DFT results

GaZn<sub>2</sub>Rh<sub>4</sub>Hf (P4/mmm, no. 123) by r2SCAN -> phonon-limited basal-plane resistivity at room temperature 8.094 uOhm cm, ρ<sub>c</sub> (phonon-limited, 300 K) 7.162 uOhm cm, electron-phonon coupling parameter 0.090, electron MFP at room temperature 34.38 nm
Sc<sub>2</sub>SbTe (R-3m, no. 166) by LDA+SOC (remark: doubtful: it includes the strain energy of another functional's geometry) -> formation energy from the elements -1.11 eV per atom
NbTaCS<sub>2</sub> (C2/m, no. 12) by BEEF-vdW -> volume 17.0 A^3/atom
ZnIrMg (Imma, no. 74) by optB86b-vdW -> mean density of states in a window of roughly ±0.2 eV centred on E<sub>F</sub> 0.558 states/eV per atom
GaMnGe (P4/nmm, no. 129), ε_[100] = -2.4%, uniaxial by HSE06 (remark: doubtful) -> frequency of the lowest Γ-point optical mode (negative values denote imaginary frequencies) 79.92 cm-1
GdSc3In2N6 (P3m1) by SOGGA -> maximum site-projected spin moment 6.768 μ_B
Y2GeC (R-3m) by PET-OMat-S (machine-learned potential) -> elastic stiffness constant C<sub>44</sub> 46.60 GPa, isotropic Poisson ratio (VRH) 0.257, polycrystalline longitudinal sound velocity 5.149 km/s, transverse elastic wave velocity in the polycrystal 2.947 km/s, Θ<sub>D</sub> (elastic) 354.3 K
AgPd<sub>3</sub> (Pm-3m, no. 221) by optB88-vdW -> volume 15.8 A^3/atom
Ru<sub>2</sub>TiHf (Fm-3m, no. 225), (001) biaxial strain, ε = +2.4% by PBEsol+SOC -> mean density of states in a window of roughly ±0.2 eV centred on E<sub>F</sub> 0.241 states/eV per atom, average Fermi velocity 4.096 10⁵ m/s
Ir<sub>4</sub>N (Pm-3m, no. 221), cell parameters taken from Co<sub>4</sub>N by PBEsol -> frequency of the lowest Γ-point optical mode (negative values denote imaginary frequencies) -170.7 cm-1
AlHf<sub>2</sub>Si<sub>2</sub> (Immm, no. 71), (010) biaxial strain, ε = +0.8% by PBEsol (remark: without LO-TO splitting) -> highest phonon wavenumber at q = 0 (without LO–TO splitting) 453 cm-1
CoIr<sub>3</sub> (Pm-3m, no. 221), cell parameters taken from Ir<sub>3</sub>Rh by HSE06 -> computed bandgap 0.00 eV